Formula & Symmetry & System & Theory & Volume [Å³ per atom] \\
\hline
Rb2LaBiS4 & P2/m & at 2 GPa & HSE06 hybrid DFT & 28 \\